Calculated properties

HfPd14Al in P4/mmm was studied in r2SCAN, where its mean density of states in a window of roughly ±0.4 eV centred on E_F equals 0.910 states/eV per atom.

Within r2SCAN, a (101) slab of ScV2Ga4 in I4/mmm (8.0 Å thick) is found to have a surface energy σ of 1.65 J/m^2.

Within PET-MAD-S 1.6 (machine-learned potential), AgCuIn2Te2S2 in Fmm2 is found to have a formation enthalpy of -0.46 eV/atom.

A Sr dopant on a Cs site in CsKPdH4 in I-4m2 (substitution level 1/4) was studied in r2SCAN+D3(BJ), where its substitution energy equals -0.79 eV.

Within PET-OMat-S (machine-learned potential), the (010) surface of HfIrAl2 in Cmcm (19.1 Å film) is found to have a surface energy σ of 1.60 J/m^2.

Within r2SCAN, Mg3Al2Se6 in R3 is found to have an a-axis length of 7.148 Å and a unit cell dimension c of 19.70 Å.

Within r2SCAN+D3(BJ), a sheet of La2PbI2 in R-3m (1 layer) is found to have an EA of 4.00 eV.

CoCu5Sn6 in R-3 was studied in PET-OMat-S (machine-learned potential), where its formation enthalpy equals -0.03 eV/atom.

Within evGW0@PBEsol, P substituting for As in Sr5As3H in P63/mcm (1 in 12) is found to have a calculated width of the largest electronic gap close to E_F of 1.405 eV and a calculated gap between the highest occupied and lowest unoccupied levels of 1.405 eV.

CdHgZn3Te5 in Cm was studied in HLE16, where its calculated E_g (direct) equals 1.303 eV.

Sc2SbAsO6 in Pm was studied in MS2 (remark: doubtful: it includes the strain energy of another functional's geometry), where its mixing enthalpy with respect to R3m ScAsO3 and R3m ScSbO3 equals 2.967 meV atom⁻¹.

A (10-10) slab of Ca2Cu3Ge in P63/mmc (9.2 Å thick) was studied in r2SCAN, where its surface energy σ equals 0.86 J/m^2.

A neutral C vacancy (next to 2 Si and 2 Ti) in TiSiC2 in P-4m2 (supercell size: 32 atoms) was studied in HSE06 (remark: doubtful), where its calculated width of the largest electronic gap close to E_F equals 0.504 eV and its total magnetic moment per cell equals 0.000 μB.

A (010) slab of GaAl4P4As in Cm (5.8 Å thick) was studied in TASK, where its EA equals 4.72 eV.

Within HSE06, a neutral B vacancy in La5B2N4O2 in P-1 (26-atom cell, from the pure elements) (remark: doubtful: it includes the strain energy of another functional's geometry) is found to have a formation energy E_f of 3.18 eV.

Within PBEsol, neutral H at an interstitial site in Be12Pd in I4/mmm (supercell size: 52 atoms) is found to have a mean density of states in a window of roughly ±0.4 eV centred on E_F of 0.154 states/eV per atom.

Within revTPSS, AgH3NBr in P21/m is found to have a calculated width of the largest electronic gap close to E_F of 2.470 eV and a calculated gap between the highest occupied and lowest unoccupied levels of 2.470 eV.

Within r2SCAN, a Si dopant on an As site (site 2 of 3) in Ga7P3As3Sb in Imm2 (substitution level 1/6) is found to have a calculated width of the largest electronic gap close to E_F of 0.867 eV and a calculated gap between the highest occupied and lowest unoccupied levels of 0.000 eV.

In experiments on undoped CaTiO3 (Pnma), the band gap is 3.4 eV (ceramic, approximate). Sc substituting for Ti in orthorhombic CaTiO3 in Pnma (1 in 8) was studied in r2SCAN+D3(BJ) (remark: doubtful: the moment doesn't fit the electron count, so bands are partly filled on this k-mesh), where its calculated width of the largest electronic gap close to E_F equals 2.846 eV and its calculated gap between the highest occupied and lowest unoccupied levels equals 0.000 eV.

Within HISS, a two-dimensional (2D) nanosheet of SrPb2O2Cl2 in C2/m (2 layers thick) is found to have a conduction-band effective mass of 0.52 m0.

Within MACE-MPA-0 (machine-learned potential), a (11-20) slab of RuRhCoAl3 in P3m1 (4.1 Å thick) is found to have a surface energy σ of 2.10 J/m^2.

Within r2SCAN, a (110) slab of Pt4Pd5Zn4 in I4/m (6.8 Å thick) is found to have a WF of 4.97 eV.

Within optB88-vdW, an Y dopant on a U site in LiUN2 in I41/amd (Y doping level: 25%) is found to have a mean density of states in a window of roughly ±0.4 eV centred on E_F of 0.677 states/eV per atom, a spin polarization near the Fermi level of 30.81 %, a total magnetic moment per cell of 0.991 μB and a largest atomic spin magnetic moment of 0.372 μB.

Within r2SCAN, Ru5Rh in Cm is found to have a closest atom–atom distance of 2.616 Å.